Formula, Symmetry, System, Method, Result, lab value
ordered Sn0.25Ge0.75, C2, "neutral tin monovacancy (site 1 of 2), 36-atom cell", SCAN, average DOS within approximately ±0.4 eV of the Fermi level 0.225 states/eV per atom, -
W2Mo7Pt3, Pm, -, optB88-vdW, average DOS within approximately ±0.4 eV of the Fermi level 0.826 states/eV per atom, -
Ti3NbMn4, Pmmm, "W substituting for Ti (14-fold site), 1 in 12", HSEsol, average DOS within approximately ±0.4 eV of the Fermi level 0.714 states/eV per atom, -
Cu2Sb-type manganese aluminum germanide, P4/nmm, -, r2SCAN, average DOS within approximately ±0.4 eV of the Fermi level 0.346 states/eV per atom; spin polarization around the Fermi energy 31.97 %; maximum local spin moment 2.626 μB, "ordered moment 1.7 μB (Cu2Sb type, for Mn, M(I) site)"